* AlBr4 in No. 2, Li_i^0, 30-atom cell: rVV10 net magnetic moment of the simulation cell (spin only) 1 μ_B, largest atomic spin magnetic moment 0.357 μ_B
* CmCdO2 in No. 123: DFT-PBEsol (remark: doubtful) computed electronic band gap 0.00 eV
* NbW8 in No. 139: DFT-r2SCAN a-axis length 9.546 Å, c 3.182 Å, density ρ 17.91 g/cc, ⟨dNN⟩ 2.736 Å, shortest interatomic distance 2.714 Å
* CdHgSSe in Pmn21, (100) surface, 8.5 Å film: DFT (LDA) (remark: doubtful: it includes the strain energy of another functional's geometry) surface energy per unit area 0.33 J m-2